Computed values

r2SCAN predicts that lonsdaleite-type tin has a mass per unit volume of 5.578 g/cm3, a mean NN distance of 2.839 angstrom, a unit-cell edge length a of 4.628 angstrom, a c of 7.623 angstrom and an average distance from the Sn site to its 4 nearest neighbors of 2.842 angstrom. Measurements on Sn (β (white), I41/amd) find a density of 7290 kg/m³ (293 K).

r2SCAN gives Hf3ZrCN3 (space group Pm-3m) (+1.6% biaxial strain in the (110) plane) a mass per unit volume of 11.58 g/cm3, a mean NN distance of 2.293 angstrom, a shortest Hf–X distance (X in the first shell) of 2.293 angstrom, a longest Hf bond length in the first coordination shell of 2.321 angstrom and an out-of-plane strain normal to (110) of -0.884 %.

PBEsol gives trigonal Pb2SiC (space group P3m1, trigonal) a mass per unit volume of 9.092 g/cm3, a mean NN distance of 2.403 angstrom, a unit-cell edge length a of 3.322 angstrom, a c of 17.36 angstrom and an average distance from the Pb site to its first coordination shell of 2.924 angstrom.

r2SCAN gives hexagonal WZrC2 (space group P-6, hexagonal) a mass per unit volume of 10.16 g/cm3, a mean NN distance of 2.166 angstrom, a unit-cell edge length a of 5.301 angstrom, a c of 6.024 angstrom and an average distance from the Zr site to its first coordination shell of 2.277 angstrom.

r2SCAN gives rhombohedral C3GeSi6 (space group R3m, rhombohedral) a mass per unit volume of 3.281 g/cm3, a mean NN distance of 1.970 angstrom, a unit-cell edge length a of 3.350 angstrom, a c of 43.29 angstrom and an average distance from the C site to its 4 nearest neighbors of 1.993 angstrom.

r2SCAN predicts that rhombohedral MgZn3Ge2O8 (space group R-3m, rhombohedral) has a mass per unit volume of 5.715 g/cm3, a mean NN distance of 1.869 angstrom, a unit-cell edge length a of 5.865 angstrom, a c of 14.45 angstrom, a mean interatomic distance between magnesium and its 6 nearest neighbouring atoms of 2.073 angstrom and a mean interatomic distance between zinc and its 6 nearest neighbouring atoms of 2.092 angstrom.

PBEsol predicts that tetragonal Ba2ZrPbO6 (space group I4/m, tetragonal) has a mass per unit volume of 7.408 g/cm3, a mean NN distance of 2.228 angstrom, a unit-cell edge length a of 5.942 angstrom, a c of 8.495 angstrom and an average distance from the Pb site to its 6 nearest neighbors of 2.167 angstrom.

HSE06 predicts that MgO2 (space group Pnnm) has a mass per unit volume of 3.257 g/cm3, a mean NN distance of 1.659 angstrom, a unit-cell edge length a of 3.815 angstrom, a unit-cell parameter b of 4.825 angstrom, a c of 3.119 angstrom and an average distance from the Mg site to its 8 nearest neighbors of 2.287 angstrom. When MgO2 (Pa-3) is measured, the density is 3.3 g/cm³.